Computed values

Task: estimate the r2SCAN result for a pair of substitutional magnesium (replacing ruthenium) and interstitial carbon atoms in Ru (space group P63/mmc, #194) (96-site supercell, pair separation 2.11 Å, 4 common host neighbors, C coordinated by 5 Ru).
Answer: shortest C-Ru distance 1.95 Å